| crystal | space group | experimental value | functional | remark | formation energy [eV/atom] |
|---|---|---|---|---|---|
| Cs$_{2}$TeCl$_{3}$I$_{3}$ | R3m, rhombohedral | - | GGA-PBEsol | - | -1.19 |
| Ho$_{2}$Fe$_{17}$C | C2/m, monoclinic | - | GGA-PBE | - | -0.04 |
| Hf$_{3}$ZrO$_{8}$ | C222, orthorhombic | - | r²SCAN | - | -3.86 |
| Pb$_{2}$HfSnO$_{6}$ | Fm-3m, cubic | - | r²SCAN | - | -2.22 |
| Nb$_{7}$Pt$_{6}$ | R-3m, rhombohedral | - | revPBE | doubtful: it includes the strain energy of another functional's geometry | -0.45 |
| CaSn$_{2}$CdO$_{4}$ | Pm, monoclinic | - | LDA | - | -1.84 |
| Li$_{2}$VS$_{2}$ | P-4m2, tetragonal | - | GGA-PBE | - | -0.95 |
| Mn$_{4}$Hf$_{2}$Si$_{3}$Ge | Pma2, orthorhombic | - | GGA-PBE | - | -0.55 |
| LiY$_{3}$Pd$_{2}$Ag$_{2}$ | R-3m, rhombohedral | - | GGA-PBE | - | -0.25 |
| Cd$_{4}$SSe$_{3}$ | Pmm2, orthorhombic | - | LDA | doubtful: it includes the strain energy of another functional's geometry | -0.34 |
| GaInAsSb | R3m, rhombohedral | - | PET-OMat-S (machine-learned potential) | - | -0.12 |
| Cd2Zn2S3Se | Pm | - | PET-OMAD-S+D3(BJ) (machine-learned potential) | - | -0.67 |
| rutile TiO2 | P42/mnm | formation enthalpy = -944 kJ/mol (rutile, 298 K) | PBE+D3(BJ) | - | -3.05 |
| HfMoO$_{5}$ | Pmn2$_{1}$, orthorhombic | - | GGA-PBE | - | -2.54 |
| KLaZr2O6 | Fm-3m | - | GGA-PBE | doubtful | -3.11 |
| ErRh3C | Pm-3m | - | r²SCAN | doubtful | -0.60 |